| Compound | Symmetry | Case | Functional | Remark | Result |
|---|---|---|---|---|---|
| RuAl | Pm-3m | Mn migration by the vacancy mechanism, on Al's site, paired with a vacancy of Al | PBEsol on r2SCAN geometries | not checked against measurements; activation energies built on it missed their lab check | migration barrier (in all three dimensions) 4.16 eV; top of the highest hop in which the guest moves (above the lowest guest-vacancy pair) 4.16 eV |
| copper dialuminide | #140 | Zr diffusion via vacancies, replacing aluminum, with an aluminum-site vacancy as its partner | optB86b-vdW on r2SCAN geometries | not checked against measurements; an upper bound; activation energies built on it missed their lab check | migration barrier (within the (110) plane) 1.83 eV; upper bound on the migration barrier (in all three dimensions) 2.83 eV; top of the highest hop in which the guest moves (above the lowest guest-vacancy pair) 1.70 eV |
| RuTi | #221 | Al diffusion via vacancies, replacing ruthenium, with a ruthenium-site vacancy as its partner | optB86b-vdW on r2SCAN geometries | not checked against measurements; a structure wasn't relaxed in its final electronic state; an upper bound; activation energies built on it missed their lab check | migration barrier (in all three dimensions) 4.08 eV; top of the highest hop in which the guest moves (above the lowest guest-vacancy pair) 2.25 eV |
| tantalum metal | #229 | Ta diffusion via vacancies, path: a nearest-neighbour hop | PBEsol | - | migration barrier 0.72 eV |